Calculated properties

- an O vacancy near the interface of amorphous La2O3 on amorphous SiO2, 5.9 Å into the amorphous SiO2 from interface 1, total charge 0, reaction: Si-Si + H2O → Si-OH + H-Si: r²SCAN+rVV10 (remark: one path at one site in one model; not checked against measurements) forward barrier 1.11 eV, reverse barrier 2.35 eV, reaction energy (final less initial state) -1.25 eV
- amorphous Ga-Zn oxide (Ga:Zn = 1:5), Zn atom (bonded to 4 O; 2.92 Å from the defect) at an O vacancy holding one H (charge -1; as H on metal; the missing O was bonded to 2 Ga and 1 Zn; nearest metals Ga at 1.6 Å, Zn at 2.0 Å, Ga at 2.9 Å, Zn at 3.0 Å and Zn at 3.3 Å): r2SCAN (remark: not checked against measurements; a learned potential made the glass; metals trap two of the electrons, and in HSE06 such forms are almost never as stable as charge +1; without the cell's charged background, about 0.2 eV higher per unit of positive charge; with the core hole its sign may differ) initial-state Zn 1s binding-energy shift (relative to its element's mean in the defect-free film) 0.63 eV, initial-state Zn 1s binding-energy shift (relative to the same atom without the defect) 0.20 eV
- TaSi2 (space group P6222), Sn migration by the vacancy mechanism, on Si's site, paired with a vacancy of Si: PBEsol on r²SCAN geometries (remark: the same calculation in r2SCAN missed its lab check) activation energy of diffusion at a fixed vacancy concentration 0.59 eV
- interstitially incorporated C close to where the Al2O3 film meets the 4H-SiC(0001) substrate, 2.8 Å into the amorphous Al2O3 from interface 1, the Si face, (0001), of 4H-SiC against Al2O3, bonded to 1 Al + 2 O at charge +2, bonded to 2 Al + 1 H + 1 O at charge -2: HISS (remark: one site in one model; shallow levels aren't counted; its rebonding leaves an atom further out short of a bond; the defect moves or rebonds away from this site; its depth differs with its charge) stable charge with the Fermi level at the VBM of 4H-SiC 2 e, stable charge with the Fermi level at the CBM of 4H-SiC -2 e